* an O vacancy near the interface of amorphous ZrO2 on amorphous SiO2, 3.0 Å into the amorphous ZrO2 from interface 2, at a site bonded to 4 Zr: DFT (r2SCAN) (remark: one site in one model; one charge is only metastable; the glass itself may hold the carrier; a lower structure may be missing; the same calculation in HSE06 missed its lab check) transition level above valence band of amorphous ZrO2 (+2/+1) 4.29 eV
* the reaction CH3CH2CHC* → CH3CHCHC* + H* on Si/Ti-terminated C54-TiSi2(131) (axes a < b < c): optB88-vdW//rev-vdW-DF2 (remark: not checked against measurements) reaction energy (each species adsorbed separately) 0.05 eV
* Rh(CH3C(O)CHC(CH2)O)(acac) adsorbed on Rh(100), acac: acetylacetonate: optB88-vdW//rev-vdW-DF2 (remark: the same calculation in rev-vdW-DF2 missed its lab check) formation energy (against Rh(s), CH4(g), H2O(g) and H2(g)) 8.12 eV
* GaN (gallium mononitride), manganese-on-gallium substitution adjacent to a calcium-on-gallium substitution, charge +1, spin 1, about Cs symmetry, nucleus: Mn with 4 N at 1.73 to 1.83 Å, part of the defect and with the most spin: PBEsol on HSE06 geometries (remark: transition-metal guests' couplings missed their lab check; the orbital term is left out, and may be large) isotropic ⁵⁵Mn hyperfine coupling a -80.0 MHz, axial ⁵⁵Mn hyperfine coupling b (A∥ = a + 2b) 14.6 MHz
* α-quartz SiO2(0001) with 9.7 geminal silanols per nm², after adding 2.8 HF per nm², one impact of a neutral 25 eV Ar atom, incident along the normal, on a line that passes 1.49 Å from H 2.4 Å above the top and 1.65 Å from O 1.6 Å above the top, slab at 0 K, depths below the host's highest atom, negative above it: r2SCAN molecular dynamics (remark: the total energy wasn't well conserved; one trajectory, not a mean) kinetic energy of the slab (at 1.2 fs) 0.00 eV, kinetic energy of the slab (at 7.1 fs) 0.00 eV, kinetic energy of the slab (at 13 fs) 0.01 eV, kinetic energy of the slab (at 18.9 fs) 0.23 eV, kinetic energy of the slab (at 25 fs) 1.48 eV, kinetic energy of the slab (at 31.5 fs) 3.24 eV
* aqueous [Ce(C6H5O7)(H2O)5]⁺, dodecahedral, singlet, ligand bound by 1 alcohol O and 2 carboxyl O, protonated at carboxyl O; ligand, in any protonation state: citrate: B3LYP-D4/C-PCM with no outer waters highest harmonic wavenumber 3826 cm-1
* Ir (iridium) in Fm-3m, (111) cleavage through a layer of substitutional Ag on Ir sites, Ag areal density 3.91 nm⁻², i.e. 1 per 4 in-plane primitive cells, uncharged cell, interlayer spacing 2.22 Å at the cut: PBEsol on rescaled r2SCAN geometries (remark: not checked against measurements) relaxed work of separation (both faces together) 4.60 J/m²
* Hf at the Σ13 (510)[001] STGB in bcc Mo, one impurity atom per 0.76 nm²: DFT (r2SCAN) (remark: only its sign was checked against measurements) Rice-Wang change in the work of separation per solute atom (negative if embrittling) (solute at its most stable site on either fracture surface) 0.19 eV, change in the work of separation per area (solute at its most stable site on either fracture surface) 0.04 J/m²